Computed values

We ran transition-state theory on r²SCAN+rVV10 on trimethylamine adsorbed on methylated a-SiO2 slab modeling SiOCH, bearing 2.8 Si-CH3 groups and 1.4 OH groups per nm² (1.45 nm² cell, gas at 10 Pa) (remark: not checked against measurements; one patch of a glass that a learned potential made; the slab may have a lower form) and found that its log10 of the equilibrium fractional coverage by the intact molecule at 250 °C, ignoring reactions is -5.0. When the etch step (*Si)2(*SiH)Si(CH3) + HCl(g) → (*Si)2SiCl(CH3) + *SiH2 (HCl breaking the Si-Si dimer bond) on silicon (100) surface in the 2×1 reconstruction with one hydrogen atom at each end of every dimer (1.18 nm² cell) is calculated with RPBE//r²SCAN+rVV10 (remark: r2SCAN+rVV10 missed its lab check on barriers), the intrinsic activation barrier (referenced to the adsorbed reactants) is 1.50 eV, the ΔE‡ measured from the separated reactants is 1.56 eV, the back-reaction barrier is 1.47 eV and the effective barrier (largest energy rise from an earlier to a later state along the pathway) is 1.56 eV. When Si-N cleavage in SiH(NH2)2-NHSiH3 (cluster model of H-rich nitride or polysilazane, water as reactant and solvent, assisted by H3PO4) (3 further explicit waters, etchant at 1 mol/L, associative path) is calculated with LC-ωPBE-D3(BJ)/SMD//B3LYP-D4 (remark: this method missed its lab check), the Gibbs free energy of the reactant complex relative to the separated reactants at 25 °C is -10.0 kJ mol⁻¹, the ΔG_TS1 relative to the sum of the isolated reactants (Si–O bond making, T = 25 °C) is -0.5 kJ mol⁻¹, the Gibbs free energy of the first intermediate (adduct) relative to the separated reactants at 25 °C is -37.3 kJ mol⁻¹, the Gibbs free energy of TS2 (2 H transfers) relative to the separated reactants at 25 °C is -14.0 kJ mol⁻¹, the Gibbs free energy of the second intermediate (adduct) relative to the separated reactants at 25 °C is -76.4 kJ mol⁻¹ and the ΔG(isolated reactants → TS3) at 25 °C with the Si-O bond forming in TS3 is -36.2 kJ mol⁻¹. We ran r2SCAN on InGaZnO4 (R3m) with Sn on 25% of the In sites (3.1×10²¹ cm⁻³) (crystal with Ga and Zn in separate layers, periodic array of neutral dopants, at the undoped r2SCAN lattice, no spin-orbit coupling) (remark: not checked against measurements) and found that its dopant scattering strength for electrons 2.69 eV from the band edge at scattering vector 1.12 Å⁻¹, as rms matrix element times cell volume is 32 eV Å³. When solute In atoms in titanium disilicide in Fddd (rich limits set by the pure elements or spontaneous vacancies, ignoring other compounds) is calculated with optB86b-vdW on r²SCAN geometries (remark: the same calculation in r2SCAN missed its lab check), the Q (V_Si mechanism, equilibrium, Ti-rich, from the most stable site) is 2.13 eV and the equilibrium activation energy for diffusion by the Si vacancy mechanism, relative to its most stable site (Si-rich limit) is 2.96 eV. We ran HSE06 on r²SCAN geometries on an O atom (neighbours Zn at 1.93 Å (which has 3 O), Zn at 1.98 Å (4 O), Zn at 2.07 Å (5 O), In at 2.41 Å (6 O); 4.96 Å from the defect) at an O vacancy holding one H (charge 0; as H on metal; the missing O was bonded to 3 In and 1 Ga; nearest metals Ga at 1.9 Å, In at 2.6 Å, In at 2.6 Å, In at 3.2 Å and Ga at 3.2 Å) in low-density amorphous InGaZnO4 (5.53 g/cm³) (remark: a learned potential made the glass; this form is never the stable one in HSE06) and found that its local s spin magnetization inside the PAW sphere is 0.003 electrons and its p-orbital spin population in the atom's PAW sphere is 0.071 electrons. We ran ωB97M-V//ωB97X-D3(BJ) on an intermediate of the gas-phase ligand exchange Cu(P(CH3)3)(acac) + AlH3 → CuH(P(CH3)3) + AlH2(acac) (singlet, with both the old and the new bonds; acac: acetylacetonate) (remark: not checked against measurements) and found that its enthalpy change from the free reactants at 298 K is -163.5 kJ mol⁻¹. When interstitial H (H_i) in 4H-silicon carbide (net spin 0 μB at charge +1 and 1 μB at charge 0) is calculated with DD-r²SCAN (remark: one charge is never the lowest (negative U); one vibration describes it poorly; such barriers missed their lab check, and real ones can be far lower), the ΔE_b for hole capture, q = 0 (classical, from potential energy curves along the configuration coordinate) is 0.03 eV. When the reaction cyclo[C(CH3)(SiI)CHCHCHCH]* → (MeCp)* + SiI* on Si-terminated ZrSi2(021) (axes c < a < b) is calculated with optB88-vdW//rev-vdW-DF2 (remark: the same calculation in rev-vdW-DF2 missed its lab check), the activation energy (E_a) relative to the adsorbed reactant state is 0.18 eV. We ran rev-vdW-DF2 on solid Al(C4H14BN2)2H (C4H14BN2 has SMILES CN(C)[BH2-]N(C)C) (molecular crystal, space group Pnn2, 2 formula units per primitive cell, an ordered model of a disordered crystal) and found that its mean Al-N bond length is 2.035 Å, its closest intermolecular H···H contact is 2.17 Å, its shortest B···H contact between neighbouring molecules is 3.09 Å and its shortest C···H contact between neighbouring molecules is 3.03 Å. When bis(dimethylamino)dimethylsilane adsorbed on a-HfO2 (6.7 OH/nm²) (1.19 nm² cell) is calculated with transition-state theory on rev-vdW-DF2//r²SCAN+rVV10 (remark: not checked against measurements; one patch of a glass that a learned potential made), the molecular desorption activation energy from the local Arrhenius slope at 250 °C is 0.82 eV, the log10 k_des (k_des in s⁻¹) for desorption of the intact molecule at 150 °C is 10.1 and the log10 k_des (k_des in s⁻¹) for desorption of the intact molecule at 250 °C is 12.0. We ran r²SCAN+rVV10 on Al cluster with 5 atoms on Cu(111) (lowest heaped or upright form) and found that its minimum Al-Al interatomic distance in the cluster is 2.61 Å, its shortest distance to a surface Cu atom is 2.36 Å, its cluster net charge from Bader analysis is 3.07 e, its μ_spin(cluster), Hirshfeld is 0.0 μB and its binding energy of the cluster to the surface, relative to the free cluster in the same frozen geometry (positive if bound) is 9.28 eV. We ran B3LYP-D4/C-PCM on the first intermediate in the aqueous cleavage of the Ge-O bond of Ge(OH)3-OSiH3 (a cluster model of SiGe's oxide) by HF (3 further explicit waters, etchant at 1 mol/L, associative path; at this point: adduct) and found that its Ge-O bond distance (bond to the leaving group) is 1.884 Å, its Ge–F distance to the incoming group is 1.883 Å and its ∠(new ligand–central atom–leaving group) is 180 °. When an isolated pair of neutral Na and Xe atoms (lowest electronic state found, the interaction energy over the bare nuclei's repulsion) is calculated with scalar-relativistic r²SCAN (remark: not checked against measurements), the ratio of the interatomic potential to the unscreened nuclear Coulomb repulsion at 1.2 Å is 0.00717, the ratio of the interatomic potential to the unscreened nuclear Coulomb repulsion at 1.3 Å is 0.00561, the ratio of the interatomic potential to the unscreened nuclear Coulomb repulsion at 1.4 Å is 0.00444, the ratio of the interatomic potential to the unscreened nuclear Coulomb repulsion at 1.5 Å is 0.00352, the ratio of the interatomic potential to the unscreened nuclear Coulomb repulsion at 1.6 Å is 0.00277 and the ratio of the interatomic potential to the unscreened nuclear Coulomb repulsion at 1.8 Å is 0.00167. We ran PBE0-D3(BJ)//ωB97X-D3(BJ) on the gas-phase dissociative ionization e⁻ + Co(CO)2(NO)(NCMe) → Co(CO)(NO)(NCMe)⁺ + CO + 2 e⁻ (NCMe: acetonitrile) (remark: not checked against measurements) and found that its thermodynamic energy threshold E_thr at 0 K is 7.65 eV. When the reaction BuSH → C4H9S* + H* (BuSH = butanethiol) on clean (110) surface of molybdenum (1.12 nm² cell) is calculated with r²SCAN+rVV10 (remark: this method missed its lab check on barriers), the ΔE‡ (from the adsorbed state) is 0.15 eV and the transition-state energy referenced to the reactants at infinite separation is -1.90 eV. When a Sn atom occupying a Cu lattice site (Sn_Cu) in copper dialuminide in I4/mcm is calculated with r2SCAN (remark: not checked against measurements), the relative formation energy of Sn (most stable site = 0) under extreme Cu-rich conditions, at which a native defect forms at no energy cost is 2.01 eV, the relative formation energy of Sn (most stable site = 0) under extreme Al-rich conditions, at which a native defect forms at no energy cost is 0.68 eV and the ΔE_f relative to the most stable Sn site (midpoint chemical potentials) is 1.35 eV. When XeF2 on a Ge(100)-(2×1) slab whose dimer atoms each carry one Cl (coverage 0.78 per nm², intact) is calculated with HSE06-D3//r²SCAN+rVV10 (remark: not checked against measurements; at best metastable, as a reacted form is lower in r2SCAN+rVV10), the E_ads (negative for stable adsorption) is -0.42 eV. When the gas-phase dissociative electron attachment e⁻ + MoCp(OMe) → Mo(OMe)⁻ + Cp is calculated with PBE0-D3(BJ)//ωB97X-D3(BJ) (remark: not checked against measurements), the thermodynamic energy threshold E_thr at 0 K is 3.56 eV. We ran PBEsol (partly with r²SCAN force constants) + T-matrix on a Sb atom occupying a P lattice site (Sb_P) in gallium phosphide (neutral) (remark: not checked against measurements) and found that its resonant frequency of phonon–defect scattering is 2.0 THz. We ran r²SCAN on HSE06 geometries on a Cr atom occupying a Si lattice site (Cr_Si) in β-silicon nitride in P63/m (charge -2, spin 2, about Cs symmetry, nucleus: N with 2 Si at 1.66 Å and 1 Cr at 1.96 Å, 1.96 Å from the atom with the most spin) (remark: the sign means little, as η is near 1) and found that its e²Qq/h (¹⁴N) is -1.35 MHz. When gaseous Co(NO)⁻ (doublet, anion of: nitrosylcobalt) is calculated with ωB97X-D3(BJ), the zero-point energy correction is 0.136 eV. When oxygen vacancies in wurtzite beryllium oxide in P63mc (neutral, 1e20 defects/cm³, averaged over directions) is calculated with HSE06 (partly with r²SCAN force constants) + T-matrix and Boltzmann transport (remark: the same calculation in r2SCAN missed its lab check; a lower structure may have been missed; this charge state may not be the stable one), the thermal conductivity (lattice part, 200 K) is 411 W/m-K, the thermal conductivity (lattice part, 400 K) is 183 W/m-K and the thermal conductivity (lattice part, 600 K) is 121 W/m-K. We ran r2SCAN on an O atom (neighbours In at 2.03 Å (which has 6 O), In at 2.06 Å (4 O), In at 2.39 Å (6 O), In at 2.42 Å (6 O); 2.51 Å from the defect) at an O vacancy holding two H (charge 0; as two H on metals; the missing O was bonded to 3 In; nearest metals In at 1.9 Å, In at 2.1 Å, In at 2.1 Å, In at 3.7 Å and In at 3.7 Å) in a-In-Ga-O (cation ratio In:Ga = 3:1) (remark: not checked against measurements; a learned potential made the glass; with the core hole its sign may differ) and found that its O 1s binding energy shift without final-state effects, relative to the O average in the defect-free film is -0.17 eV and its initial-state ΔBE(O 1s) vs. the same atom without the defect is 0.36 eV.